Calculated properties

DFT-HSE06 run on intact Si–Si bond near the interface between SiO2 and relaxed Si0.5Ge0.5(001), 0.7 Å into the Si0.5Ge0.5 from interface 2, total charge 0, reaction: Si-Si + H2 → Si-H + H-Si (remark: one path at one site in one model; not checked against measurements) finished: activation barrier in the forward direction = 2.07 eV, activation energy of the reverse reaction = 1.14 eV, reaction energy, ΔE = 0.92 eV
r2SCAN+rVV10 run on a Ga dangling bond (backed by three N) near the interface of SiO2 on the polar faces of Al0.25Ga0.75N, 0.6 Å into the Al0.25Ga0.75N from interface 1, the metal face, (0001), of Al0.25Ga0.75N against SiO2, total charge 0, reaction: Ga-F + H2O → Ga-OH + HF (remark: one path at one site in one model; not checked against measurements) finished: activation barrier in the forward direction = 1.17 eV, activation energy of the reverse reaction = 0.10 eV, reaction energy, ΔE = 1.07 eV
DFT-HSE06 run on an N dangling bond (backed by two Si) near the interface of Si3N4 on GaN(1-100), 3.4 Å into the amorphous Si3N4 from interface 2, total charge 0, reaction: N• + H2 → N-H + H (remark: one path at one site in one model; the released atom ends up bonded, not free; more than one step, with one saddle converged; not checked against measurements) finished: activation barrier in the forward direction = 0.13 eV
HISS run on Si dangling bond back-bonded to three Si atoms near the Al2O3/Si(001) interface, 0.5 Å into the Si from interface 2, the lower (001) face of Si against Al2O3, total charge 0, reaction: Si-H + H2O → Si-OH + H2 (remark: one path at one site in one model; the reactants have a lower arrangement; not checked against measurements) finished: activation barrier in the forward direction = 2.07 eV, reaction energy, ΔE = -0.26 eV
HISS run on C dangling bond (three Si back bonds) near the interface of SiO2 with the polar faces of 4H-SiC, 0.8 Å into the 4H-SiC from interface 2, the C face, (000-1), of 4H-SiC against SiO2, total charge 0, reaction: C-H → bare C + H in a nearby bond (remark: one path at one site in one model; the same calculation in HSE06 missed its lab check) finished: activation barrier in the forward direction = 4.03 eV, activation energy of the reverse reaction = 0.34 eV, reaction energy, ΔE = 3.69 eV
LC-ωPBE run on SiO2 on Si0.75Ge0.25(001) strained to Si, Si dangling bond (backed by two Si and one Ge, a model of the Pb1 centre) near the interface, 1.0 Å into the Si0.75Ge0.25 from interface 1, total charge 0, reaction: Si• + H2S → Si-SH + H (remark: one path at one site in one model; the bonds that change differ from those named; an end point may not be fully relaxed; not checked against measurements) finished: activation barrier in the forward direction = 1.71 eV, activation energy of the reverse reaction = 0.26 eV, reaction energy, ΔE = 1.46 eV
DFT-HSE06 run on Ge dangling bond with two Ge and one O back bonds near the Ge(001)/HfO2 interface, 0.4 Å into the Ge from interface 2, the lower (001) face of Ge against HfO2, total charge 0, reaction: Ge-H → bare Ge + H in a nearby bond (remark: one path at one site in one model; more than one step, with one saddle converged; not checked against measurements) finished: activation barrier in the forward direction = 1.62 eV, activation energy of the reverse reaction = 0.41 eV
DFT-HSE06 run on oxygen vacancy near the a-HfO2/a-SiO2 interface, 2.9 Å into the amorphous HfO2 from interface 2, total charge +1, reaction: H in the O vacancy → the vacancy + H on a nearby anion (remark: one path at one site in one model; not checked against measurements) finished: activation barrier in the forward direction = 3.25 eV